DFT results

Er2HfS5 (C2/m) / r2SCAN / ρ_calc 5.57 g/cm^3 / energy relative to the most stable decomposition products 33 meV per atom